DFT results

1. gas-phase reaction Al(CH3CH(CH2)CH3)2(acac) → Al(CH3CH(CH2)CH3)(acac)(CH3) + CH3CHCH2, acac: acetylacetonate: transition-state theory on r2SCAN-D4//PBE0-D3(BJ) with Lindemann falloff (remark: the same calculation in ωB97M-V missed its lab check on main-group rates) log10 k(T, p) in s⁻¹ for T = 300 °C, p = 100 Pa, bath gas N2 -6.7
2. bare Ru(0001) slab, Nb atom (bonded to 5 Cl, and to 3 Ru of the surface) of intact adsorbed NbCl5, coverage 0.99 per nm²: r2SCAN ΔSCF on r2SCAN+rVV10 geometries (remark: its lab check passed, but had no case like this; its calibration, in a metal, may not carry over; less sure for a transition metal in a compound) Fermi-referenced Nb 3d5/2 XPS binding energy calibrated to a single measured peak 204.32 eV
3. clean α-Al2O3(0001) surface, band of the rock of CH3 bonded to Si (mixed with the antisymmetric Si-C stretch of CH3 bonded to Si; the 3rd highest in wavenumber of 3 such; 2 modes per cell) at the reacting site after the step SiMe3(NMe2) → SiMe3* + NMe2*, 1.4 nm² cell: GGA-PBEsol (remark: not checked against measurements; the product may have lower forms; rough, from few k-points) IR band intensity per simulation cell (sum over both field directions parallel to the surface) 9.1 km/mol
4. elementary step cyclo[C(CH2)CHCHCHCHCH]* → cyclo[C(CH)CHCHCHCHCH]* + H* on the Mo(110) surface: harmonic transition-state theory on RPBE//rev-vdW-DF2 log10 of the rate constant of the forward reaction in s⁻¹ at 200 °C 5.2, log10 of the rate constant of the forward reaction in s⁻¹ at 300 °C 6.6, log10 of the rate constant of the forward reaction in s⁻¹ at 400 °C 7.6, log10 kb (s⁻¹ per site, unit coverages) at 300 °C 5.4
5. V_O with added N near the a-Al2O3/a-InGaZn4O7 interface, 1.9 Å into the amorphous Al2O3 from interface 1: TASK (remark: one site in one model; shallow levels aren't counted; includes a wider rearrangement of the stack) preferred charge state for a Fermi level at the valence band top of amorphous InGaZn4O7 4 e, equilibrium charge state at EF = EC in a-InGaZn4O7 -1 e
6. hydrogenated amorphous silicon carbonitride (SiCN:H) with 21% H (modelled as Si46N32C26H28), one He atom: transition-state theory on rev-vdW-DF2 on r2SCAN+rVV10 geometries (remark: not checked against measurements; the glass is a bond-switching model; uncertain by an order of magnitude or more; a real film may be far more permeable) log10 of the permeability coefficient in mol/(m·s·Pa) at infinite dilution and 25 °C, median over 5 simulation cells -25.5, log10 of the permeability coefficient in mol/(m·s·Pa) at infinite dilution and 200 °C, median over 5 simulation cells -21.0, log10 of the permeability coefficient in mol/(m·s·Pa) at infinite dilution and 400 °C, median over 5 simulation cells -18.7
7. Cl⁻ + Sn(OH)2⁺ ion-pair channel of gas-phase SnCl(OH)2 under electron impact: ωB97M-V//ωB97X-D3(BJ) (remark: not checked against measurements) thermodynamic threshold (T = 0 K) 7.70 eV
8. wurtzite AlN with Mg on 8.33% of the cation sites and Hf on 8.33% of the cation sites, (0001) film at -1% biaxial strain, one quasi-random Al40Mg4Hf4N48 cell: r2SCAN+rVV10 effective coordination number of Al 4.0, mean Al bond length 1.887 Å, effective coordination number of Mg 4.0, mean Mg bond length 2.041 Å, effective coordination number of Hf 4.0, mean Hf bond length 2.029 Å
9. β-Si3N4(0001) (NH2: 6.0 nm⁻², NH: 6.0 nm⁻²), band of the antisymmetric deformation of CH3 bonded to N (mixed with the umbrella of CH3 bonded to N; 8 modes per cell) at the reacting site after the step N-H* + SiMe2(NMe2)2 → N-SiMe(NMe2)2* + CH4, 1.5 nm² cell: GGA-PBEsol (remark: not checked against measurements; the product may have lower forms) infrared intensity I⊥ (per cell, field perpendicular to the surface plane) 41 km/mol
10. rhodium film strained to the in-plane lattice constant of bare TiN(100), 3 monolayers: r2SCAN+rVV10 surface work function 4.39 eV, shortest bond from the contact layer to a substrate N atom 2.02 Å, Bader partial charge per atom in the first layer -0.21 e, magnitude of the Hirshfeld spin population N↑ − N↓ per atom in the top layer 1.54 Bohr magnetons, top-layer d-band center, εd − EF -1.83 eV
11. interstitial N at the coincidence interface of tetragonal MoSi2(110) with bcc Ta(110), one solute atom per 1.06 nm², matched at 3:7 surface cells, rotated by 24.7°, Ta strained by 1.4% and -3.1%: r²SCAN (remark: this method missed its lab check; an idealized interface, with no sites tried inside the Ta; the conductor would break within itself first) effect of solute on work of separation, per solute atom, Rice-Wang (positive = cohesion-enhancing, negative = embrittling), Ta-side fracture surface carrying the solute -1.05 eV, ΔW_sep (solute on the Ta fracture surface) -0.16 J/m^2
12. AlH(OSiH3) + H⁺ + 2e⁻ channel in the electron ionization of gas-phase AlH2(OSiH3): CCSD(T)//ωB97X-D3(BJ) (remark: not checked against measurements) thermodynamic threshold (T = 0 K) 17.21 eV
13. the reaction cyclo[CH2CH2CH2CH2CHCH]* → cyclo[CH2CH2CH2CHCHCH]* + H* on Si-terminated tetragonal MoSi2(112): harmonic transition-state theory on RPBE//rev-vdW-DF2 log10 of the rate constant of the forward reaction in s⁻¹ at 200 °C 7.4, log10 of the rate constant of the forward reaction in s⁻¹ at 300 °C 8.5, log10 of the rate constant of the forward reaction in s⁻¹ at 400 °C 9.3, log10 kb (s⁻¹ per site, unit coverages) at 300 °C 7.3, reactive sticking coefficient at 300 °C (log10) -7.7
14. amorphous-phase Hf2Si2O5N2, reaction Hf-N + H2O → Hf-OH + H-N of one molecule with one Hf-N bond, at one 2.01 Å bond picked for a low transition state, with the attacked Hf bonded to 3 O and 2 N, and the leaving N to 4 Hf at angles of 96°, 103° and 151° to the bond: r2SCAN on r2SCAN+rVV10 geometries (remark: barely checked against measurements; a learned potential made the glass; other bonds change too; probably about 0.2 eV too low, to judge by coupled cluster on molecules; the search is unsure in glasses with a metal; the attacked bond doesn't fully break) ΔE‡ (relative to the separated gas molecule and glass) -0.43 eV, activation energy relative to the molecule's lowest-energy state next to the bond 0.16 eV
15. asymmetric 61.9° grain boundary (1 -5 5)/(-7 -1 1) (Σ17) in fluorite CoSi2: GGA-PBEsol (remark: not checked against measurements; may depend on the cell's size) grain boundary energy per unit area 1.04 J/m^2
16. the reaction SiHI2* → SiHI* + I* on Si-terminated C49-TiSi2(021) (axes a < c < b): harmonic transition-state theory on RPBE//rev-vdW-DF2 (remark: the surface itself rearranges; the saddle has no imaginary mode on a rigid slab) log10 of the rate constant of the forward reaction in s⁻¹ at 200 °C 12.2, log10 of the rate constant of the forward reaction in s⁻¹ at 300 °C 12.2, log10 of the rate constant of the forward reaction in s⁻¹ at 400 °C 12.2